Computed values

1. InAlPSb (P3m1): MACE-MPA-0 (machine-learned potential) volume per atom 28.1 Å³/atom
2. TiWO5 (I4mm): vdW-DF-cx computed bandgap 0.66 eV
3. LiPdGa2 (Fm-3m): DFT-PBEsol (remark: without LO-TO splitting) ω_max(Γ) 358 1/cm
4. Pb2ZrRuO6 (R3m), at 8 gigapascals: DFT (r2SCAN) volume per atom 12.8 Å³/atom
5. PtSSe, freestanding sheet: rSCAN (remark: doubtful) electron affinity (EA) 4.98 eV
6. InLiO (P4/mmm), (110)-plane biaxial strain: +0.8%: DFT (LDA) lattice constant a 2.931 Å, c-axis length 4.458 Å, density 5.975 g cm⁻³, mean nearest-neighbour (NN) spacing 2.113 Å, min. Li–1NN distance 2.055 Å, distance from Li to its farthest first-shell neighbor 2.089 Å
7. Sn3STe2 (P3m1), P3m1 site ordering, fraction of unlike pairs = 17%: DFT (LDA) volume per atom 27.8 Å³/atom
8. Sn3SiGe4 (P3m1), -2.4% biaxial strain in the (11-20) plane: PET-OMAD-S+D3(BJ) (machine-learned potential) volume per atom 25.1 Å³/atom
9. ordered SnSe0.5Te0.5 (P4/mmm), (100)-plane biaxial strain: +1.5%: r²SCAN+rVV10 computed bandgap 0.00 eV
10. Cs3AuS (P6_3/mmc): DFT-PBEsol E_f -0.56 eV atom⁻¹
11. RuCu2Al6 (I4/mmm): MACE-MPA-0 (machine-learned potential) incompressibility 98 GPa
12. CoPt (Pm-3m): RPBE DOS within ~0.2 eV of EF 1.623 states/eV per atom, average electron speed at the Fermi level 2.456 10⁵ m/s, spin polarization near the Fermi level -87.95 %, largest on-site spin moment 2.009 Bohr magnetons; vs observed: CoPt (CuAuI type, P4/mmm): ordered moment = 1.6 μB (for Co, atomically ordered)
13. ordered InSb0.75P0.25 (P-43m): DFT (r2SCAN) incompressibility 48 GPa
14. ordered Hf0.25Zr0.75O2 (Pm), +2.4% biaxial strain in (001), no Poisson relaxation: DFT-PBE hole effective mass (harmonic mean over directions) 2.481 m_e
15. Hf3Ta3C4 (P3m1): DFT-PBEsol E_f -0.59 eV atom⁻¹
16. molybdenum diselenide, freestanding sheet: rSCAN ionization potential (IP) 5.62 eV
17. IrPdGe2 (P2_1): revPBE DOS within ~0.2 eV of EF 0.563 states/eV per atom
18. ordered Mg0.5Zn0.5O (P-6m2), (10-10)-plane biaxial strain: -2.25%: SevenNet-l3i5+D3(BJ) (machine-learned potential) volume per atom 11.1 Å³/atom
19. ordered Ge0.4Si0.6C (P3m1), (0001)-plane biaxial strain: +3%: DFT-PBEsol computed lowest direct band-gap energy E_dir 3.030 eV
20. Cs2Zn3N2S (P6/mmm): AM05 (remark: without LO-TO splitting) ω_max(Γ) 837 1/cm
21. tin tetrachloride (P2/c): HSE06@PBE computed lowest direct band-gap energy E_dir 3.756 eV
22. Sr2TiPbO6 (Fm-3m): DFT-PBE lowest zone-center optical phonon frequency (negative if imaginary) -169.5 1/cm, mean high-frequency relative permittivity 5.700
23. CrWSb2 (P-3m1): MACE-MPA-0 (machine-learned potential) (remark: doubtful: it relaxed to a cell whose proportions differ from the given one's by over 8%) lowest zone-center optical phonon frequency (negative if imaginary) 135.9 1/cm
24. In4TeSeS2 (P3m1): PBE+D3(BJ) density 5.215 g cm⁻³, mean nearest-neighbour (NN) spacing 2.650 Å, lattice constant a 4.037 Å, c-axis length 16.46 Å, mean In-site bond distance (CN = 4) 2.687 Å